Computed values

Q: What does r2SCAN+U+rVV10 give for Bi3NiO6 in P-1?
A: The heat of formation is -1.3 eV atom⁻¹.